S_Al defect at the Σ9 (221)[1-10] symmetric tilt GB in CsCl-type NiAl, solute coverage 1.35 atoms/nm² | r²SCAN + Landauer transport (remark: this method missed its lab check on pure metals' clean boundaries; a lower structure may exist; may not be converged) | ΔγGB (specific resistance change from the clean GB) -0.020 fΩ m² | area-specific resistance 1.09 fΩ m² | electron reflection coefficient R (mean) 53.7 % | G/A (Landauer) 0.4907 ×10¹⁵ S/m²
S at the Σ5 (001) twist grain boundary in bcc Mo, interstitial, 2.01 solute atoms per nm² | r²SCAN + Landauer transport (remark: this method missed its lab check on pure metals' clean boundaries; may not be converged) | ΔγGB (specific resistance change from the clean GB) 0.28 fΩ m² | area-specific resistance 1.40 fΩ m² | electron reflection coefficient R (mean) 63.3 % | G/A (Landauer) 0.4535 ×10¹⁵ S/m²
Ag at the Σ17 (410)[001] symmetric tilt grain boundary in fcc Cu, Cu-site substitution, solute areal density 3.79 nm⁻² | r²SCAN + Landauer transport (remark: this method missed its lab check on pure metals' clean boundaries; may not be converged) | ΔγGB (specific resistance change from the clean GB) 0.030 fΩ m² | area-specific resistance 0.159 fΩ m² | electron reflection coefficient R (mean) 15.3 % | G/A (Landauer) 0.9614 ×10¹⁵ S/m²
B at the (11-21)[1-100] symmetric tilt boundary in hexagonal close-packed Ru, interstitial impurity, 1.19 impurity atoms per nm² | r²SCAN + Landauer transport (remark: this method missed its lab check on pure metals' clean boundaries; may not be converged) | ΔγGB (specific resistance change from the clean GB) 0.076 fΩ m² | area-specific resistance 0.472 fΩ m² | electron reflection coefficient R (mean) 42.5 % | G/A (Landauer) 0.9004 ×10¹⁵ S/m²
interstitial C at the Σ17 (1 -5 5)/(-7 -1 1) asymmetric grain boundary (61.9°) in fluorite CoSi2, site ranked 97 of 107 by stability with a machine-learned interatomic potential (1 = most stable), 0.99 solute atoms/nm² | LAK + Landauer transport (remark: the same calculation in r2SCAN missed its lab check on pure metals' clean boundaries; may not be converged) | ΔγGB (specific resistance change from the clean GB) 0.23 fΩ m² | area-specific resistance 3.32 fΩ m² | mean electron reflectivity seen from the (1 -5 5) grain 72.6 % | mean electron reflectivity seen from the (-7 -1 1) grain 72.2 % | G/A (Landauer) 0.2182 ×10¹⁵ S/m²
Ru_Si at the (112)[1-10] STGB in C11b MoSi2, solute coverage 1.22 atoms/nm² | PBEsol + Landauer transport (remark: the same calculation in r2SCAN missed its lab check on pure metals' clean boundaries; may not be converged; sensitive to the cell, as the crystal has few channels) | ΔγGB (specific resistance change from the clean GB) 24.8 fΩ m² | area-specific resistance 38.5 fΩ m² | electron reflection coefficient R (mean) 84.7 % | G/A (Landauer) 0.02200 ×10¹⁵ S/m²
C at the grain boundary of a Σ7 (321)[-111] symmetric tilt bicrystal of fcc Rh, interstitial impurity, 1.23 impurity atoms per nm² | PBEsol + Landauer transport (remark: the same calculation in r2SCAN missed its lab check on pure metals' clean boundaries; may not be converged) | ΔγGB (specific resistance change from the clean GB) -0.009 fΩ m² | area-specific resistance 0.498 fΩ m² | electron reflection coefficient R (mean) 53.3 % | G/A (Landauer) 1.071 ×10¹⁵ S/m²
Ti at the Σ3(111)[1-10] coherent twin boundary in fcc Ir, Ir-site substitution, solute areal density 3.12 nm⁻² | PBEsol + spin-orbit coupling + Landauer transport (remark: the same calculation in r2SCAN missed its lab check on pure metals' clean boundaries; may not be converged) | ΔγGB (specific resistance change from the clean GB) 0.231 fΩ m² | area-specific resistance 0.369 fΩ m² | electron reflection coefficient R (mean) 40.0 % | G/A (Landauer) 1.087 ×10¹⁵ S/m²
(111)-twinned MnP-type NiSi with Ni replaced by Cl at the twin boundary, solute coverage 2.63 atoms/nm² | LAK + Landauer transport (remark: the same calculation in r2SCAN missed its lab check on pure metals' clean boundaries; may not be converged) | ΔγGB (specific resistance change from the clean GB) 0.41 fΩ m² | area-specific resistance 2.03 fΩ m² | electron reflection coefficient R (mean) 55.3 % | G/A (Landauer) 0.2716 ×10¹⁵ S/m²
interstitial hydrogen in the Σ5 (310)[001] symmetrical tilt boundary of L1_2-ordered Al3Sc, solute coverage 0.95 atoms/nm² | r²SCAN + Landauer transport (remark: this method missed its lab check on pure metals' clean boundaries; may not be converged) | ΔγGB (specific resistance change from the clean GB) 0.070 fΩ m² | area-specific resistance 1.86 fΩ m² | electron reflection coefficient R (mean) 51.9 % | G/A (Landauer) 0.2787 ×10¹⁵ S/m²
Al substituting for Ru at the asymmetric 35.4° grain boundary (1 -4 1)/(-11 -4 5) (Σ27) in CsCl-type RuAl, lowest arrangement found, 7.06 antisite atoms per nm² | r²SCAN + Landauer transport (remark: this method missed its lab check on pure metals' clean boundaries; includes any change in the boundary's own structure; a lower structure may exist; may depend on the cell's size; may not be converged) | ΔγGB (specific resistance change from the clean GB) 1.2 fΩ m²